* cubic Ti2VMn in Fm-3m, No. 225: revTPSS theoretical energy gap 0.0 eV
* La4Fe6O15 in Cm: HSE06 theoretical energy gap 3.3 eV
* Rh2GeS5 in P-1: r2SCAN+rVV10 volume 18 Å³ per atom
* monoclinic Cr2ZrSe5 in C2/m, No. 12: r2SCAN+rVV10 formation energy -1.1 eV atom⁻¹